r2SCAN+rVV10 gives Ce3LiNa4Se8 (No. 166) a high-frequency edge of the phonon DOS of 228 cm^-1, an average phonon frequency ⟨ω⟩ of 124 cm^-1, a TD derived from the average phonon frequency of 238 K, a maximum phonon gap width Δω_max of 0 cm^-1, a zero-point energy (ZPE) of 23.1 meV per atom and a specific heat capacity at constant volume cV (T = 298 K) of 0.335 J/g·K.